Calculated properties

- tetragonal CuTaGe (I4/mmm, no. 139): TM (remark: doubtful: the cell isn't fully relaxed) density of states N(E) averaged over approximately E$_{F}$ ± 0.2 eV 0.259 states/eV per atom
- tetragonal NbAlC (P4/nmm, no. 129): HSE06 density of states N(E) averaged over approximately E$_{F}$ ± 0.2 eV 0.379 states/eV per atom
- hexagonal molybdenum phosphide, +2% biaxial strain in the (11-20) plane, other dimensions held: HSE06 lowest Γ-point phonon frequency excluding acoustic modes (imaginary reported as negative) 385.9 1/cm
- orthorhombic ordered MgSe$_{0.6}$Te$_{0.4}$ (Imm2, no. 44): PET-OMAD-S (machine-learned potential) lowest Γ-point phonon frequency excluding acoustic modes (imaginary reported as negative) 36.81 1/cm
- tetragonal KNaO (P4/nmm, no. 129): HSE06+BSE exciton binding energy (lowest direct state) 0.738 eV, lowest bright exciton energy 3.206 eV, refractive index at 589 nm including excitonic effects 1.930
- Pt4VMnHf2 (#65), on the lattice of Mo2MnVPt4: N12 magnetic moment per atom 0.28 μB per atom
- orthorhombic ZnSb$_{2}$ (Pna2$_{1}$, no. 33): LDA E$_{form}$ 0.01 eV atom⁻¹
- orthorhombic Ti$_{2}$V$_{2}$CN (Imm2, no. 44): r2SCAN+SOC average volume per atom 12.0 Å3/atom
- monoclinic ordered GeS$_{0.2}$Se$_{0.2}$Te$_{0.6}$ (Cm, no. 8), +1% biaxial strain in the (001) plane: r2SCAN average volume per atom 26.2 Å3/atom
- HfZr2C2 (R-3m): PET-MAD-S 1.6 (machine-learned potential) average volume per atom 15.6 Å3/atom
- LuScZnIn (I4/mmm), +3% biaxial strain in the (110) plane, other dimensions held: r2SCAN (remark: without LO-TO splitting) top zone-centre optical mode 189 1/cm
- trigonal Bi$_{4}$S$_{3}$OCl$_{4}$ (P3m1, no. 156): r2SCAN+rVV10 C$_{13}$ 13.45 GPa, C$_{33}$ 20.16 GPa, C$_{44}$ 7.29 GPa, Hill-averaged Poisson ratio 0.301
- ScInS2 (P63/mmc): SCAN calculated smallest direct gap 1.703 eV
- hexagonal V$_{3}$C$_{2}$Si (P6$_{3}$/mmc, no. 194): HSE06 calculated energy band gap 0.00 eV
- orthorhombic Mo$_{2}$WRh$_{5}$ (Amm2, no. 38): PBEsol B$_{0}$ 306 GPa
- monoclinic NiCu$_{2}$Ag (P2/m, no. 10): PET-OMat-S (machine-learned potential) E$_{form}$ 0.14 eV atom⁻¹
- tetragonal BaMgGa (P4/nmm, no. 129): AM05 E$_{form}$ -0.30 eV atom⁻¹
- cubic W$_{3}$Ti (Fm$\bar{3}$m, no. 225): PBEsol electron-phonon coupling constant λ 0.343, electronic mean free path at T = 300 K 10.29 nm
- monoclinic CaPbCdO$_{2}$I$_{2}$ (Cm, no. 8): r2SCAN I–neighbour distance averaged over the 3 closest atoms 3.270 Å
- orthorhombic PdSe$_{2}$F (C222$_{1}$, no. 20): LDA (remark: without LO-TO splitting) top zone-centre optical mode 341 1/cm
- monoclinic Sc$_{6}$As$_{2}$PS$_{3}$ (C2/m, no. 12): PET-OMAD-S (machine-learned potential) lowest Γ-point phonon frequency excluding acoustic modes (imaginary reported as negative) 125.3 1/cm
- BaZrAs2O8 (P-3m1): SevenNet-l3i5 (machine-learned potential) B$_{0}$ 56 GPa
- cubic BaSrAgBi (F$\bar{4}$3m, no. 216): HLE16 (remark: doubtful: the gap is so narrow that the bands may be inverted) hole effective mass (harmonic mean over directions) 0.207 m_0
- Li2BaO2 (P-3m1): HSE06 calculated energy band gap 4.61 eV